Computed values

- ordered HgSe0.5Te0.5 in R-3m, rhombohedral, external pressure of 1 GPa: DFT (PBE) V/N 26.2 Å³/atom
- ordered AlAs0.75Sb0.25 in Pmm2, orthorhombic, -2.4% equibiaxial strain in (100): DFT (PBE) strain energy Es 12.23 meV atom⁻¹, average in-plane normal stress (+ tensile, − compressive) -3.274 GPa
- ordered In0.5Ga0.5As in P3m1, trigonal, lattice fixed to that of InGaSb2: DFT (PBEsol) lowest Γ-point phonon frequency excluding acoustic modes (imaginary reported as negative) 54.26 cm⁻¹
- Pd3Pb2S2 in R-3m: DFT (PBEsol) V/N 20.1 Å³/atom
- Te in P4/mmm, tetragonal: r2SCAN+D3(BJ) density of electronic states g(E) within roughly 0.4 eV on either side of the Fermi level 0.555 states/eV per atom
- Gd2SeO in R-3m, rhombohedral: DFT (PBE) magnetization M 0.00 μ_B/atom
- In6Se5S, sheet, -1% uniaxial strain along a shortest lattice vector: DFT (PBEsol) strain energy Es 0.554 meV atom⁻¹, uniaxial membrane stress (negative in compression) -0.524 N/m
- In2Al2GaP5 in C2, monoclinic: GFN1-xTB (tight binding) lowest Γ-point phonon frequency excluding acoustic modes (imaginary reported as negative) 80.00 cm⁻¹